DFT results

[DFT (r2SCAN)] (221) α-PbO2-type ZnF₂ surface: surface formation energy = 0.66 J/m2